Simulation summary

YHg (Pm-3m, no. 221), (110) surface plane, film thickness 10.4 Å
functional: DFT (r2SCAN)
E_vac − E_F: 3.6 eV

AuCu3Sn4 (P-3m1, no. 164), (10-10) surface plane, film thickness 3.7 Å
functional: PBE+D3(BJ)
E_vac − E_F: 4.4 eV

WTiO4 (Pmma, no. 51), (100) surface plane, film thickness 7.9 Å
functional: DFT (r2SCAN)
E_vac − E_F: 4.7 eV

HfZrSe4, neutral zirconium-site vacancy in a sheet, 24-atom host supercell
functional: DFT (r2SCAN)
E_vac − E_F: 6.3 eV

Ti3AlN4 (P3m1, no. 156), (11-20) surface plane, film thickness 8.0 Å
functional: DFT (PBE)
E_vac − E_F: 3.4 eV

W3S4Se2, selenium-site antimony in a sheet, 25% Sb substitution
functional: DFT (PBE)
remark: doubtful
E_vac − E_F: 5.7 eV

HfZr2N3 (C2/m, no. 12), (010) surface plane, film thickness 4.8 Å
functional: DFT (PBEsol)
E_vac − E_F: 3.5 eV

FePd (R-3m, no. 166), (11-20) surface plane, film thickness 4.0 Å
functional: DFT (LDA)
E_vac − E_F: 4.7 eV

TiSb2 (I4/mcm, no. 140), (101) surface plane, film thickness 8.7 Å
functional: DFT (r2SCAN)
E_vac − E_F: 4.2 eV

CrO2, slab model of the (100) surface, film thickness ~9 Å
functional: DFT (PBE)
E_vac − E_F: 6.0 eV

TiFeI6 (R3, no. 146), free-standing 2D crystal, 1L
functional: rVV10
E_vac − E_F: 5.3 eV

Cu2TlSe2 (I4/mmm), (101) surface, 7.3 Å film
functional: DFT (PBE)
E_vac − E_F: 5.2 eV

PtNiAl2 (Pmn21, no. 31), (100) surface plane, film thickness 6.2 Å
functional: DFT (PBE)
E_vac − E_F: 4.7 eV

ZrSnSe4 (P2/m, no. 10), free-standing 2D crystal, 1L
functional: DFT (LDA)
E_vac − E_F: 6.1 eV

PdAu2 (I4/mmm), (001) surface, 11.8 Å film
functional: DFT (PBE)
E_vac − E_F: 5.2 eV

tetragonal Mn2As (P4/nmm), (001) surface, 6.3 Å film
functional: DFT (PBEsol)
E_vac − E_F: 3.9 eV